Simulation summary

formula	symmetry	system	functional	remark	result
cubic indium monophosphide	#216	Vac(P)–Vac(In) complex, charge 0, atom: P with 3 In at 2.52 to 2.54 Å, 2.2 Å from the defect	PBEsol ΔSCF on r2SCAN geometries	such values missed their lab check, which had only other elements; one k-point can split like atoms by about 0.3 eV	P 2p core-level binding energy shift from the defect-free crystal -0.56 eV
zinc-blende gallium monophosphide	#216	N(P), charge 0, atom: P with 4 Ga at 2.36 Å, 5.4 Å from the defect	PBEsol ΔSCF on r2SCAN geometries	such values missed their lab check, which had only other elements	P 2p core-level binding energy shift from the defect-free crystal -0.04 eV
wurtzite GaN	P63mc	P on N's site next to interstitial F, charge +3, atom: P with 2 N at 1.71 to 1.79 Å and 3 Ga at 2.15 to 2.59 Å, part of the defect	PBEsol ΔSCF on r2SCAN geometries	such values missed their lab check, which had only other elements	P 2p core-level binding energy shift relative to substitutional P on the Ga site in charge state +2 -2.43 eV
Al₂O₃/In-terminated InP(001)	-	P atom (bonded to 4 In at 2.52 to 2.65 Å; 2.0 Å into the InP from the interface) in a stack	r2SCAN ΔSCF on HSE06 geometries	atoms' shifts narrowly missed their lab check; one small model of the interface	ΔE_B(P 2p) referenced to the average line position inside the InP -0.08 eV
4H-carborundum	-	P(C)–F(C) complex, 4H polytype, charge +2, on the C site with 4 Si at 1.89 Å, atom: P with 4 Si at 2.16 to 2.22 Å, part of the defect	r2SCAN ΔSCF	such values missed their lab check, which had only other elements	P 2p core-level binding energy shift relative to substitutional P on the Si site in charge state +1 -2.57 eV; initial-state term of ΔE_B(P 2p) (reference: P on the Si site, defect charge +1) -2.37 eV; final-state screening term in ΔE_B(P 2p) relative to P_Si(q = +1) -0.20 eV
zinc-blende SiGe	#216	P(Ge)–B(Ge) complex, an ordered alloy, charge 0, atom: P with 4 Si at 2.34 to 2.42 Å, part of the defect	PBEsol ΔSCF on r2SCAN geometries	such values missed their lab check, which had only other elements; one k-point can split like atoms by about 0.3 eV	P 2p core-level binding energy shift relative to substitutional P on the Ge site in charge state +1 -0.31 eV
sinoite (disilicon dinitride oxide)	-	Hᵢ–P(Si) complex, charge -2, atom: P with 2 N at 1.78 to 1.82 Å and 1 Si at 2.28 Å, part of the defect	PBEsol ΔSCF on r2SCAN geometries	such values missed their lab check, which had only other elements	P 2p core-level binding energy shift relative to substitutional P on the Si site in charge state +1 -6.85 eV
diamond-cubic germanium	-	P(Ge)–As(Ge) complex, at the measured lattice, charge 0, atom: P with 3 Ge at 2.33 to 2.34 Å, part of the defect	PBEsol ΔSCF on r2SCAN geometries	such values missed their lab check, which had only other elements; one k-point can split like atoms by about 0.3 eV; less sure, as charge may have moved towards the hole	P 2p core-level binding energy shift relative to substitutional P on the Ge site in charge state +1 -1.30 eV
α-quartz silicon(IV) oxide	#154	S(O)–P(Si) complex, charge -1, atom: P with 3 O at 1.65 to 1.68 Å, part of the defect	r2SCAN ΔSCF	such values missed their lab check, which had only other elements	P 2p core-level binding energy shift relative to substitutional P on the Si site in charge state +1 -5.41 eV; initial-state term of ΔE_B(P 2p) (reference: P on the Si site, defect charge +1) -4.98 eV; final-state screening term in ΔE_B(P 2p) relative to P_Si(q = +1) -0.43 eV
zincite (zinc monoxide)	-	P(O), charge -1, atom: P with 4 Zn at 2.21 Å, part of the defect	PBEsol ΔSCF on r2SCAN geometries	such values missed their lab check, which had only other elements	P 2p core-level binding energy shift relative to substitutional P on the Zn site in charge state +3 -8.14 eV
baddeleyite-type hafnium(IV) oxide	-	P(O), charge +1, on the O site with 3 Hf at 2.04 to 2.14 Å, atom: P with 1 O at 1.78 Å and 3 Hf at 2.48 to 2.56 Å, part of the defect	r2SCAN ΔSCF	such values missed their lab check, which had only other elements	P 2p core-level binding energy shift relative to substitutional P on the Hf site in charge state +1 -5.73 eV; initial-state term of ΔE_B(P 2p) (reference: P on the Hf site, defect charge +1) -4.70 eV; final-state screening term in ΔE_B(P 2p) relative to P_Hf(q = +1) -1.03 eV
alpha-Al2O3	R-3c	P on O's site, charge +1, atom: P with 1 O at 1.84 Å and 4 Al at 2.13 to 2.34 Å, part of the defect	PBEsol ΔSCF on r2SCAN geometries	such values missed their lab check, which had only other elements	P 2p core-level binding energy shift relative to substitutional P on the Al site in charge state +2 -6.42 eV
2H-moly disulfide	-	Vac(S)–P(S) complex, 2H polytype, at the measured lattice, charge -1, atom: P with 3 Mo at 2.40 to 2.46 Å and 2 S at 3.07 to 3.09 Å, part of the defect	PBEsol ΔSCF on r2SCAN geometries	such values missed their lab check, which had only other elements	P 2p core-level binding energy shift relative to substitutional P on the S site in charge state -1 0.04 eV
beta-trisilicon tetranitride	-	P(N), charge +2, on the N site with 3 Si at 1.73 Å, atom: P with 1 N at 1.85 Å and 3 Si at 2.19 Å, part of the defect	r2SCAN ΔSCF	such values missed their lab check, which had only other elements	P 2p core-level binding energy shift relative to substitutional P on the Si site in charge state +1 -3.02 eV; initial-state term of ΔE_B(P 2p) (reference: P on the Si site, defect charge +1) -2.54 eV; final-state screening term in ΔE_B(P 2p) relative to P_Si(q = +1) -0.48 eV